With DFT (PBEsol), we obtain for tetragonal LiCoAs (lithium cobalt arsenide) (P4/nmm) an electronic density of states near the Fermi level (within about 0.2 eV) of 0.735 states/eV per atom.

Calculations on the (10-10) NiAs-type nickel antimonide surface (t_film = 3.4 Å) with DFT (PBE) yield an electronic density of states near the Fermi level (within about 0.2 eV) of 1.169 states/eV per atom.

With DFT-LDA, we obtain for the (110) face of cubic PtNiSi (platinum nickel silicide) (F-43m) (t_film = 9.7 Å) an electronic density of states near the Fermi level (within about 0.2 eV) of 0.429 states/eV per atom.

Calculations on tetragonal CaPd2As2 (calcium palladium arsenide) (I4/mmm) with vdW-DF yield an electronic density of states near the Fermi level (within about 0.2 eV) of 0.367 states/eV per atom.

Calculations on the (11-20) hcp yttrium surface (P63/mmc) (t_film = 5.4 Å) with DFT (PBEsol) yield an electronic density of states near the Fermi level (within about 0.2 eV) of 2.063 states/eV per atom.

With PBE+D3, we obtain for GeSSe (P2/m) (remark: doubtful) an electronic density of states near the Fermi level (within about 0.2 eV) of 0.102 states/eV per atom.

With DFT (PBE), we obtain for the (111) L12 Pb3La surface (Pm-3m) (t_film = 8.6 Å) (remark: doubtful) an electronic density of states near the Fermi level (within about 0.2 eV) of 0.505 states/eV per atom.

Calculations on the (10-10) hexagonal tantalum nitride surface (P63/mmc) (t_film = 7.6 Å) with r2SCAN meta-GGA yield an electronic density of states near the Fermi level (within about 0.2 eV) of 0.462 states/eV per atom.

With DFT (PBEsol), we obtain for a sheet of FeCl2 (R-3m) (1 layer) an electronic density of states near the Fermi level (within about 0.2 eV) of 0.852 states/eV per atom, a spin polarization around the Fermi energy of -100 % and a largest atomic spin magnetic moment of 3.403 μ_B.

Calculations on the (010) orthorhombic W-Ta compound WTa surface (Cmmm) (t_film = 13.7 Å) with DFT (PBE) yield an electronic density of states near the Fermi level (within about 0.2 eV) of 0.819 states/eV per atom.

Calculations on the (111) cubic gold surface (Fm-3m) (t_film = 4.7 Å) with WC+SOC yield an electronic density of states near the Fermi level (within about 0.2 eV) of 0.331 states/eV per atom.

Calculations on the (110) CsCl-type IrY surface (t_film = 14.3 Å) with r2SCAN meta-GGA (remark: doubtful) yield an electronic density of states near the Fermi level (within about 0.2 eV) of 0.560 states/eV per atom.